Simulation summary

According to DFT (PBEsol), trigonal CuPd2In3 [P-3m1] has a cell volume per atom of 17 A^3/atom.

At the PBE0 level, trigonal Mg2SeTe [P3m1] (shear strain of +6.75% between the [0001] and [1-100] directions) shows a computed lowest direct band-gap energy E_dir of 3.250 eV.

According to HSE06 hybrid DFT, orthorhombic TiZn5 [Cmmm] has a computed VBM–CBM gap of 0.0 eV.

According to rSCAN, cubic CaAg2In [Fm-3m] (external pressure of 4.5 GPa) has an electronic DOS in a window of about ±0.2 eV centered on the Fermi energy of 0.406 states/eV per atom and a ⟨v_F⟩ of 8.301 10⁵ m/s.